First-principles data

* V$_3$Cr$_5$ (Cmmm, orthorhombic): GGA-PBEsol average volume per atom 11.7 Å³ per atom